rev-vdW-DF2 run on reaction Cu(P(CH3)3)(Cp)* → Cu(Cp)* + P(CH3)3* on Al/Cu-terminated θ-CuAl2(101) (remark: this method missed its lab check; a bond is so stretched that an adsorbate may be little more than its pieces) finished: activation barrier from the adsorbed reactant = 0.57 eV
harmonic transition-state theory on optB88-vdW//rev-vdW-DF2 run on elementary step Ru(hfac)* + O* → Ru* + CF3C(O)2CHC(CF3)O* on the Ru(0001) surface, hfac: hexafluoroacetylacetonate (remark: the same calculation in rev-vdW-DF2 missed its lab check on barriers; the saddle is only one stage's, and another may be higher; the barrier may be far too high, as the path may not begin at the reactant's lowest pose; DFT didn't follow the whole path) finished: log10 of the forward rate constant in s⁻¹ (200 °C, per site at unit coverages) = -4.7, log10 of the forward rate constant in s⁻¹ (300 °C, per site at unit coverages) = -1.7, log10 of the forward rate constant in s⁻¹ (400 °C, per site at unit coverages) = 0.5, log10 of the backward rate constant in s⁻¹ (300 °C, per site at unit coverages) = 7.7
r²SCAN on r²SCAN+rVV10 geometries run on Al2O3 (amorphous, 7.2 surface F per nm²), surface Al atom (bonded to 4 O and F, and to O of the adsorbate; 1.8 Å below the adsorbate-free surface's top heavy atom) beside intact adsorbed RuO4, coverage = 0.90/nm2 (remark: one small patch, and a learned potential made the glass; the surface is metastable, as it has a lower form) finished: Bader charge of Al (ground state) = 2.53 e, Bader charge of Al (with the core hole, counting its charge) = 2.99 e
PBEsol ΔSCF on r²SCAN+rVV10 geometries run on hydroxylated m-ZrO2(001) at a bridging OH coverage of 7.5 nm⁻², surface Zr atom (bonded to 6 O, and to Cl of the adsorbate; 1.1 Å below the adsorbate-free surface's top heavy atom) beside the adsorbed product of the step O-H* + AlCl3 → O-AlCl2* + HCl, coverage = 0.93/nm2 (remark: its lab check passed, but had no case like this; its calibration, in a metal, may not carry over; the product may have lower forms; less sure for a transition metal in a compound) finished: core-level Zr 3d5/2 binding energy (from the vacuum level of the adsorbate-free surface, calibrated to one measured line) = 186.25 eV